Simulation summary

Crystal, Space group, Theory, Result
Na2HgTe, Fm-3m, G0W0 with spin-orbit coupling, calculated band gap Eg 1.54 eV
BCuHg2S4, I-4, r²SCAN, volume per atom 19.2 A^3/atom